DFT results

crystal & symmetry & case & theory & density of states within about 0.4 eV of the Fermi level [states/eV per atom] \\
\hline
C2 Mo1 Si1 & P3m1, No. 156 & neutral vacancy on the Si sublattice (VSi) (site 1 of 2), 32 atoms per supercell & DFT (PBE) & 0.476 \\